{"formula": "monoclinic hafnium(IV) oxide", "case": "point defect Br_O, 3-fold Hf-coordinated O site, mean distance 2.08 Å, total magnetic moment 1 μB for q = +4 and 0 μB for q = +3", "xc": "DD-r2SCAN", "remark": "it has rearranged away from the named sites; one charge is never the lowest (negative U); from an extrapolated curve; such values missed their lab check", "relaxation energy (charge +4, from the geometry of charge +3) [eV]": 1.10, "Huang Rhys factor (charge +4, from the geometry of charge +3)": 39}